| compound | symmetry | system | theory | remark | result |
|---|---|---|---|---|---|
| transformation of surface-bound Hf(NH)F3 into surface-bound Hf(HF)NF2 on the hafnium/nitrogen-terminated (100) face of HfN | - | - | harmonic transition-state theory on RPBE//rev-vdW-DF2 | probably too high; no saddle, and the path may rise further | base-10 logarithm of the forward reaction rate constant in s⁻¹ at 200 °C -16.1; base-10 logarithm of the forward reaction rate constant in s⁻¹ at 300 °C -10.8; base-10 logarithm of the forward reaction rate constant in s⁻¹ at 400 °C -7.1 |
| Mo | Im-3m | ordered alloy with Ti on 1 of 16 Mo sites, neutral Mo15Ti cell of symmetry Pm-3m, in tension along [100], other stresses relaxed | r²SCAN | - | volumetric strain at a tensile strain of 1% 0.5 %; volumetric strain at a tensile strain of 2.5% 1.2 %; volumetric strain at a tensile strain of 5% 2.4 %; volumetric strain at a tensile strain of 7.5% 3.6 %; volumetric strain at a tensile strain of 10% 4.7 %; volumetric strain at a tensile strain of 12.5% 5.4 % |
| bare β-Ga2O3(010) slab | - | etch step *OH + *OH → *O + H2O(g) (H2O forming from OH and a neighbouring OH; once the site has reacted with 2 HCl), 1.37 nm² surface cell | r2SCAN+rVV10 | the initial surface may have a lower form; the surface is metastable, as it has a lower form | ZPVE correction to the reaction energy with the products desorbed and separated -0.11 eV |
| β-Si3N4 (0001) with surface densities of 6.0 nm⁻² for NH2 and 6.0 nm⁻² for NH | - | C atom (in a molecule with no bond to the surface; bonded to 3 H and C; one of 3 alike) of intact adsorbed (2,4-dimethylpentadienyl)(ethylcyclopentadienyl)ruthenium, surface concentration Γ = 0.67 nm⁻² | PBEsol ΔSCF on r2SCAN+rVV10 geometries | its lab check passed, but had no case like this | C 1s BE (vs. E_vac of the adsorbate-free surface, one-point calibration to experiment) 289.75 eV |